1. Rh2CoSb in I4/mmm: r²SCAN with spin-orbit coupling, self-consistent magnetic anisotropy energy density K calculated self-consistently with r²SCAN 0.91 MJ/m³, magnetocrystalline anisotropy energy (MAE) per magnetic atom from self-consistent r²SCAN calculations 0.331 meV
2. rhombohedral Bi3SbTe4Se2 in R-3m: r²SCAN+rVV10 bulk elastic modulus 31 GPa
3. trigonal InSiS in P-3m1: r²SCAN+rVV10 ρ_calc 4.00 g/cc, E_compound − E_competing phases 17 meV/atom, cohesion energy 3.97 eV/atom
4. tetragonal CoNi8 in I4/mmm: r²SCAN+DMFT at 600 K with a fixed double counting percentage of magnetic-ion-derived states at the poorer edge of the DMFT gap E_g, reported as 0 if E_g is zero or set by a wide band 0.00 %, DMFT lasting moment m averaged over the Co sites 1.07 μB
5. triclinic AgOF in P-1: r2SCAN meta-GGA maximum local magnetic moment 0.52 μB, magnetization 0.00 T, energy by which FM order is favored over the best competing order -12 meV per magnetic atom
6. ScFeAl in Imma: r2SCAN meta-GGA magnetic moment per atom 0.55 μ_B/atom
7. Sr2Mn2ZnAs2O2 in I4/mmm: r2SCAN meta-GGA average volume per atom 17.7 Å^3/atom
8. Ag2NbSbO6 in C2/m: SCAN average volume per atom 14.1 Å^3/atom
9. Cu3Si2Bi3 in Pm: r²SCAN+rVV10 E_f 0.03 eV/atom
10. Chevrel phase CaMo6S8: r2SCAN meta-GGA E_f -1.03 eV/atom
11. monoclinic SrPtSe2 in C2/m: r2SCAN meta-GGA average volume per atom 27.1 Å^3/atom
12. hexagonal TiNbMn4 in P6_3mc: DFT (PBEsol) shear modulus 63 GPa, elastic modulus 175 GPa
13. La3NbS5 in P63/m: r²SCAN+rVV10 E_f -2.04 eV/atom
14. hexagonal Na6Cd2O2(O2)3(0001) surface in P-6m2: r²SCAN+rVV10 (remark: may be polar) surface energy σ 0.80 J m-2
15. trigonal Cs3Eu2Cl9 in P-3m1: the free ion's multiplets effective paramagnetic moment μ_eff of the isolated f-electron ion at 300 K 3.1 μB
16. Fe2MoO6 in P42/mnm: r²SCAN+U (remark: not an altermagnet) transport spin polarization for the optimal current direction 0.00 %, largest altermagnetic band splitting 0.00 eV, average altermagnetic spin splitting 0.000 eV